Calculated properties

At the r2SCAN+rVV10 level, KBaBi2O6 [Fm-3m] shows an average volume per atom of 15 Å3/atom. At the PBEsol+U+V (U and V by linear response) level, SrFe2O4 [P2_1] (element: Fe) shows a largest magnetic moment on any atom calculated with PBEsol+U+V of 3.57 Bohr magnetons. According to DFT (PBEsol), Sc8O5N [P4/mmm] has a calculated density of 4.29 g cm⁻³, a decomposition energy (negative if stable) of 32 meV atom⁻¹ and a N(E_F) of 0.61 per eV per atom. At the r2SCAN meta-GGA level, Sc2O3 [Pna21] shows a calculated density of 3.72 g cm⁻³, a decomposition energy (negative if stable) of 95 meV atom⁻¹ and an atomisation energy per atom of 7.07 eV atom⁻¹. Experimentally, Sc2O3 (Ia-3) has a cohesive energy of 7.07 eV per atom (heats of formation). Experimentally, Sc2O3 (cubic, Ia-3) has a density of 3860 kg/m³. According to r2SCAN meta-GGA, ordered ZnSn0.5Si0.5N2 [Pc] has a compression modulus of 178 GPa. According to HSE06 hybrid DFT, V2MoO8 [Cmm2] has a calculated E_g (direct) of 2.61 eV. At the r2SCAN+DMFT at 600 K with no U on the anions level, LaTiN2 [Pmmn] (double counting: following, bands: r2scan, kelvin: 600, wavelength: 5000) shows an E_g from paramagnetic DMFT optics of 0.0 eV, a reflectance at a wavelength of 5000 nm from dynamical mean-field theory of 92 %, an α_DMFT(λ = 5000 nm) of 37.0 per μm, a DMFT optical conductivity integrated up to 0.5 eV, normalized to the band-structure value of 101 %, an α_sol (flat surface, DMFT) of 57 % and a daylight transmittance of a 10 nm film of the metal from dynamical mean-field theory of 59 %. According to BSE on r2SCAN, LiAl3N2O2F12 [R-3m] has a linear dichroism at the O 1s absorption edge of 14.18 Mb and a Bethe-Salpeter exciton binding energy E_b of the first O 1s absorption peak of 7.3 eV.